a-GaZnO (Ga:Zn = 1:2), 24 Ga atoms, sample 6, generated by quenching, no defect introduced
functional: r2SCAN
remark: not checked against measurements; a learned potential made the glass
mean initial-state ΔEB(Ga 1s) for the 20 sites with Ga–O coordination number 4 (zero at the mean of all Ga sites): -0.01 eV
mean initial-state ΔEB(Ga 1s) for the 4 sites with Ga–O coordination number 5 (zero at the mean of all Ga sites): 0.06 eV

amorphous oxide with a metal composition of In:Ga:Zn = 1:3:6, 21 Ga atoms, sample 6, generated by quenching, no defect introduced
functional: r2SCAN
remark: not checked against measurements; a learned potential made the glass
mean initial-state ΔEB(Ga 1s) for the 19 sites with Ga–O coordination number 4 (zero at the mean of all Ga sites): 0.00 eV